First-principles data

[MACE-MPA-0+D3(BJ) (machine-learned potential)] Y3CuSiS7 in P63, As substituting for S (site 2 of 3), 1 in 14: energy of substitution = 2.48 eV
[r2SCAN] Mg2Ge2Sb3As in C2: direction-averaged hole mass m_h (harmonic mean) = 0.132 m_e, ΔH_mix relative to MgGeAs2 (I-42d) and MgGeSb2 (I-42d) = 9.811 meV atom⁻¹
[HSE06] PdCl2, neutral palladium vacancy in a sheet, 36-atom simulation cell: electron affinity χ = 6.02 eV
[HSE06] Pt3Al in P4/mbm, rhodium-for-aluminum substitution, 1 in every 8 substituted: energy of substitution = 4.50 eV
[AM05] ZrGa2 in Cmmm, (010)-oriented surface, 19.2 Å slab: WF = 3.64 eV
[LDA] Ga2TeSe in Pnma, sheet, 1 layer: energy of cleavage = 0.13 J/m²
[WC] Cs2Bi2O5 in P1, nitrogen-for-oxygen substitution (site 5 of 5), 20% N substitution (remark: doubtful: the result may have an error that comes from the set-up or the analysis): theoretical largest gap near E_F = 1.466 eV
[r2SCAN] SiGe3O8 in P-4: median optical transition energy E_med = 11.76 eV, ΔH_mix relative to SiO2 (I-42d) and GeO2 (I-42d) = 9.253 meV atom⁻¹
[rVV10] Hf4TiSe10 in P-3m1, neutral selenium vacancy (site 1 of 5), 45-atom cell, chemical potentials of the pure elements: energy of formation = 3.49 eV
[r2SCAN] TiIr in Cmcm, (010)-oriented surface, 4.1 Å slab: WF = 4.38 eV
[PBEsol] Nb4AgSnC2 in P-6m2, (11-20)-oriented surface, 6.3 Å slab: WF = 3.74 eV
[HSE06] Na2MgZrSe4 in P2/m: theoretical largest gap near E_F = 1.489 eV, theoretical electronic gap between occupied and empty levels = 1.489 eV